Simulation summary

According to r²SCAN+rVV10, BaLiCs2Br5 [Cmc2_1, No. 36] has a valence-band separation Ev1 − Ev2 of 0.00 eV.
According to DFT (r2SCAN), CsNaS2H2 [I4/m, No. 87] has a valence-band separation Ev1 − Ev2 of 0.24 eV.